According to transition-state theory on optB88-vdW//r2SCAN+rVV10 (no better than guessing on published processes), the initial uptake of MoCl5 after the inhibitor (dimethylamino)trimethylsilane (100 Pa; a full layer wherever it stays) on TiN(111) having a complete layer of O at the next N positions with H on one O in three, as against amorphous SiO₂ with 4.1 OH/nm² (gas-phase precursor at a pressure of 10 Pa) (remark: r2SCAN+rVV10 missed its lab check on sticking probabilities; first steps on ideal surfaces, not a film's selectivity; one patch of a glass that a learned potential made; the slab has a lower form; this approach missed its lab check on selectivity; uptake on oxidised TiN is rough) has an orders of magnitude in uptake-rate ratio, oxidized TiN over SiO₂, at 250 °C of 13.7.